Within HSE06 with spin-orbit coupling, alpha-BaZn₂As₂ in Pnma is found to have a minimum direct gap minus fundamental gap from HSE06 with spin-orbit coupling of 0.00 eV and a SOC-induced band gap narrowing (HSE06) of 0.07 eV.
Within HSE06, on the structure from r2SCAN+U, of the electrons alone, at long wavelengths, Mg₃NiO₄ in Pm3̄m is found to have a birefringence δ of 0.000 and a refr. index of 1.882.
Within r²SCAN, Ag8RhV7F48 in R-3 (remark: the magnetic order is undecided) is found to have a largest local moment of 0.72 μ_B, a saturation magnetic polarisation J_s of 0.03 T and a lowest energy among non-FM spin configurations, referenced to FM of 1 meV per magnetic atom.
Within r²SCAN, Bi₇CuV₈O₃₂ in P1 (nonmagnetic calculation) is found to have a volume per atom of 13.3 Å3/atom.
Within LDA, the (105) surface of SrIr2Ge2 in I4/mmm is found to have a surface energy σ of 1.36 J/m2.
AgIn2AlSb2Te2 in P-4m2 was studied in HSE06, where its calculated band-gap energy equals 0.83 eV.
Within RPBE, a (101)-oriented surface of Sc₂AgS in Cmcm is found to have a RPBE-calculated adsorption energy E_ads for CO of -1.24 eV.
Within r2SCAN+rVV10, Ag₂SiTe₃ in Imm2 is found to have a volume per atom of 29.9 Å3/atom.
K3BrCl2 in P-3m1 was studied in an optimally tuned hybrid with spin-orbit coupling, where its calculated band-gap energy equals 8.11 eV.
K replacing Zn in monoclinic ordered Cd0.5Zn0.5Te0.25Se0.75 in C2 was studied in the study of a defect (r2SCAN+rVV10, against HSE06's band edges, with one trapped carrier's self-interaction removed), where its defect formation energy E_f (E_F at midgap, most favorable chemical potentials) equals 1.75 eV and its mid-gap defect formation energy minimised over sites and allowed chemical potentials equals 1.75 eV.
SnTeS in P21/c was studied in r2SCAN+rVV10, where its volume per atom equals 32.6 Å3/atom.
Ca2Zn5Si in Cmcm was studied in r²SCAN, where its shear elastic modulus equals 30 GPa and its modulus of elasticity in tension equals 78 GPa.
GdPt₄In in F4̄3m was studied in r²SCAN, where its bulk elastic modulus equals 176 GPa.
Within the study of adsorption in HSE06 (starting from r2SCAN's structures), a (112̄0)-oriented surface of YInO₃ (yttrium indate) in P6₃cm is found to have a F adsorption energy (HSE06) of 1.06 eV.
Within r²SCAN, double perovskite Sr2AlTaO6 in Fm-3m is found to have a D_calc of 6.74 g/cm^3, a signed distance to the hull of all other phases (positive above) of -55 meV/atom and a crystal binding energy relative to isolated atoms of 6.59 eV atom⁻¹.
A (021)-oriented surface of BiNbO₄ (bismuth orthoniobate) in Cmc2₁ was studied in r²SCAN, where its surface energy σ equals 0.81 J/m2.
LaZn₃In in Cmme was studied in r2SCAN+rVV10, where its formation energy from the elements equals -0.44 eV atom⁻¹.
Within RPBE, Ti₆N₅ in C2/m is found to have a DFT (RPBE) adsorption energy for O* of -2.072 eV.
Within r²SCAN, Ta₄CN in C2/m is found to have a fluorine adsorption energy calculated with the r²SCAN functional of -1.965 eV.
Within r2SCAN+rVV10, RaCa₂Pt in Cmcm is found to have a shear elastic modulus of 12 GPa and a modulus of elasticity in tension of 30 GPa.
Within r²SCAN, Mn3Pd5Sn2 in R-3m is found to have a shear elastic modulus of 30 GPa and a modulus of elasticity in tension of 83 GPa.
Within r²SCAN, Fe2Al13 in P-1 is found to have a ΔE for the lowest-energy site swap of two unlike atoms of 0.10 eV.
Within r²SCAN, TiFeB₃ in Cmcm is found to have a formation energy from the elements of -0.73 eV atom⁻¹.
Within r²SCAN, interstitial He in Hf5Si3 in P63/mcm is found to have an E_bind (single He interstitial) of -2.41 eV, a change in cell volume induced by one extra helium atom of 4.7 Å^3 and a change in total cell magnetisation on addition of one helium atom of 0.00 μ_B.